r2SCAN, from the optical spectrum predicts that LiPd2Al4 (Fd-3m) has a free-carrier plasma energy of 7.36 eV.
r2SCAN meta-GGA predicts that the (101) surface of LaAcAl2O6 (P4/mmm) (another cut) has a γ_surf of 2.8 J/m2.
r2SCAN+rVV10 predicts that As2Te2Se (P21/c) has a ΔE_f of 0.0 eV per atom.
r2SCAN meta-GGA predicts that a VWC(210) slab (P2_12_12) has a γ_surf of 3.1 J/m2.
r2SCAN meta-GGA predicts that BiScS3 (R3m) has a total magnetic moment per atom of 0.0 μ_B/atom.
Boltzmann equation in PET-MAD, on a structure that the potential relaxed and DFT didn't gives ZnSc2O4 (Fd-3m) (temperature: 300) a Tr(κ_L)/3 at room temperature (BTE, ML interatomic potential) of 13.81 W/(m·K), a largest eigenvalue of the κ_l tensor at room temperature (MLIP + BTE) of 13.81 W/(m·K), a lowest principal lattice thermal conductivity (LTC) at room temperature from a phonon BTE calculation with a machine learning potential (MLP) of 13.81 W/(m·K), a MLIP-based Boltzmann-transport lattice thermal conductivity anisotropy (highest/lowest direction) at room temperature of 1.00, an average isotopically pure lattice thermal conductivity at room temperature (BTE, machine-learning potential) of 13.96 W/(m·K) and a mean ratio of phonon linewidth to phonon frequency at room temperature from the Boltzmann equation with MLIP force constants of 1.88 %.
r2SCAN meta-GGA predicts that BeTe (P63mc) has a lattice thermal conductivity along the most conductive direction at room temperature (BTE, r2SCAN) of 58.96 W/(m·K).
HSE06 hybrid DFT predicts that Na3TaNb2O6 (P-6m2) (temperature: 300) has a lattice part of the thermal conductivity parallel to c at room temperature (Boltzmann transport theory, HSE06 hybrid DFT) of 3.86 W/(m·K).